DFT results

- Pd₄GeSi₃ in No. 6: PBE (remark: doubtful: it includes the strain energy of another functional's geometry) E_form -0.49 eV per atom